DFT results

According to r²SCAN, the (110) surface of Heusler Rh2MnGe in Fm-3m (ending in Rh2MnGe over Rh2MnGe) has an E_surf of 1.54 J m⁻². At the r²SCAN level, the (001) surface of calcium hafnium sulfide CaHfS3 in Pnma (terminated by 2 S, with S beneath) shows an E_surf of 0.74 J m⁻². According to r²SCAN, the (511) surface of orthorhombic La3Ni2O7 in Cmcm (terminated by 5 O, with La6Ni4O4 beneath) has an E_surf of 1.19 J m⁻². According to r²SCAN, the (111) surface of CdAl4O7 in C2/c (ending in O over Cd, Al and O) has an E_surf of 1.33 J m⁻². At the r²SCAN level, the (100) surface of low-temperature covellite (CuS) (CuS-terminated, with CuS beneath) shows an E_surf of 0.47 J m⁻². At the r²SCAN level, the (10-14) surface of RhBO3 in R-3c (ending in O over RhBO) shows an E_surf of 1.41 J m⁻². According to r²SCAN, the (101) surface of terbium palladium silicide TbPd2Si2 in I4/mmm (terminated by half a layer of Tb, with Pd beneath) has an E_surf of 1.67 J m⁻². According to r²SCAN, the (112) surface of Nb2AuSn intermetallic in I4/mmm (Nb2AuSn-terminated, with Nb2AuSn beneath) has an E_surf of 1.58 J m⁻². According to r²SCAN, the (001) surface of tantalum tungsten boride TaWB in Cmcm (TaWB-terminated, with TaWB beneath) has an E_surf of 4.00 J m⁻². At the r²SCAN level, the (10-11) surface of ytterbium molybdenum selenide YbMo6Se8 in R-3 (terminated by half a layer of Yb, with Se beneath) shows an E_surf of 0.40 J m⁻². According to r²SCAN, the (0001) surface of Ba1 Mg1 O8 Si2 Sr2 in P-3m1 (terminated by half a layer of BaO2, with Si beneath) has an E_surf of 1.12 J m⁻². At the r²SCAN level, the (20-1) surface of yttrium rhodium silicide Y2RhSi2 in C2/m (Y-terminated, with YSi beneath) shows an E_surf of 1.10 J m⁻². According to r²SCAN, the (001) surface of copper gold fluoride CuAu2F8 in P21/c (terminated by half a layer of Au2F6, with F beneath) has an E_surf of 0.19 J m⁻². At the r²SCAN level, the (10-10) surface of C14 MgCo2 (Mg2Co-terminated, with 2 Co beneath) shows an E_surf of 1.55 J m⁻². According to r²SCAN, the (111) surface of cubic Laves phase YCo2 (terminated by half a layer of Co, with Y beneath) has an E_surf of 1.37 J m⁻². According to r²SCAN, the (010) surface of GdAu in Cmcm (ending in Gd over Au) has an E_surf of 0.99 J m⁻².